Computed values

| Formula | Symmetry | Case | Functional | Remark | Result |
|---|---|---|---|---|---|
| Ge2SeS | P21/m | Ga on Ge's site, site 2e at 0.36 0.25 0.88 | r2SCAN+rVV10 with HSE06 band edges | - | (0/-1) charge transition level above the VBM 0.47 eV; (0/-1) charge transition level below the CBM 1.07 eV |
| anorthite (CaAl2Si2O8) | P-1, #2 | N-for-O substitution, Wyckoff 2i, at 0.01 0.07 0.33 in direct coordinates | r2SCAN with HSE06 band edges | - | (0/-1) charge transition level above the VBM 3.32 eV; (0/-1) charge transition level below the CBM 3.41 eV |
| stannite Cu2CdSnS4 | - | F-for-S substitution | r2SCAN with HSE06 band edges | - | (+1/-1) charge transition level above the VBM 0.84 eV; (+1/-1) charge transition level below the CBM 0.22 eV |
| triclinic La4 O12 Zr3 | P1, #1 | O vacancy, at (0.66, 0.49, 0.18), Wyckoff 1a | r2SCAN with HSE06 band edges | - | (-1/-2) charge transition level above the VBM 5.23 eV; (-1/-2) charge transition level below the CBM 0.24 eV |
| monoclinic Mo4 O15 Y2 | P2_1/c, #14 | H interstitial | DD-RSH-CAM | further charges may be stable | (+1/0) charge transition level above the VBM 4.37 eV; (+1/0) charge transition level below the CBM 2.26 eV |
| Ga1 N1 | - | complex formed by an O-for-N substitution and a H interstitial | HSE06 | - | (+2/0) charge transition level above the VBM 2.09 eV; (+2/0) charge transition level below the CBM 1.11 eV |
| rhombohedral O6 Pb2 Ti1 Zr1 | R3m, #160 | Al-for-Ti substitution | HSE06 | further charges may be stable | (+3/-1) charge transition level above the VBM 0.40 eV; (+3/-1) charge transition level below the CBM 3.50 eV |
| LiTiF5 | C2/c | interstitial F | r2SCAN with HSE06 band edges | - | (+1/0) charge transition level above the VBM 1.77 eV; (+1/0) charge transition level below the CBM 4.60 eV; (0/-1) charge transition level above the VBM 2.04 eV; (0/-1) charge transition level below the CBM 4.34 eV |
| Ti2O(PO4)2 | P-1 | Nb on Ti's site, site 2i at 0.28 0.77 0.15 | HSE06 | further charges may be stable | (+1/0) charge transition level above the VBM 3.88 eV; (+1/0) charge transition level below the CBM 0.92 eV |
| monoclinic Al1 Ga1 Te3 | Cc, #9 | Mg-for-Al substitution | r2SCAN+rVV10 with HSE06 band edges | - | (0/-1) charge transition level above the VBM 0.04 eV; (0/-1) charge transition level below the CBM 1.36 eV |
| AgBi4F13 | I-4 | interstitial Bi | HSE06 | further charges may be stable | (+3/+2) charge transition level above the VBM 3.10 eV; (+3/+2) charge transition level below the CBM 2.57 eV; (+2/+1) charge transition level above the VBM 3.15 eV; (+2/+1) charge transition level below the CBM 2.51 eV; (+1/-3) charge transition level above the VBM 3.84 eV; (+1/-3) charge transition level below the CBM 1.83 eV |
| half-Heusler ScNiSb | - | O-for-Sb substitution | r2SCAN with HSE06 band edges | - | (0/-1) charge transition level above the VBM 0.14 eV; (0/-1) charge transition level below the CBM 0.26 eV |
| Al1 N1 | - | As-for-N substitution | DD-RSH-CAM | further charges may be stable | (0/-1) charge transition level above the VBM 6.39 eV; (0/-1) charge transition level below the CBM 0.08 eV |
| orthorhombic Ru2Si3 | - | In-for-Si substitution, Wyckoff 8d, x = 0.13, y = 0.4, z = 0.4 | HSE06 | - | (0/-1) charge transition level above the VBM 0.00 eV; (0/-1) charge transition level below the CBM 1.09 eV |
| cubic La3 O6 Y1 | Ia-3, #206 | Mg-for-Y substitution | DD-RSH-CAM | further charges may be stable | (+2/+1) charge transition level above the VBM 1.76 eV; (+2/+1) charge transition level below the CBM 4.11 eV; (+1/-1) charge transition level above the VBM 2.05 eV; (+1/-1) charge transition level below the CBM 3.81 eV |
| triclinic Al1 Ga7 O12 | P-1, #2 | Si-for-Ga substitution, Wyckoff 2i, at 0.09 0.09 0.7 in direct coordinates | r2SCAN with HSE06 band edges | - | (+1/0) charge transition level above the VBM 4.34 eV; (+1/0) charge transition level below the CBM 0.03 eV |